Computed values

Crystal & System & Method & Remark & Core-level O 1s binding-energy shift (relative to O bonded to S in gaseous MeSO3H) [eV] \\
\hline
hydroxyl-terminated α-Al$_2$O$_3$(0001) at a bridging OH coverage of 15.3 nm⁻² & O atom (in CH3O3S; bonded to S, and to Al of the surface; accepting an H bond from O) of the adsorbed product of the step OH* + MeSO3H → O3SMe* + H2O, coverage 0.73 per nm² & HSE06 ΔSCF on r2SCAN+rVV10 geometries & not checked against measurements; the product may have lower forms & -1.90 \\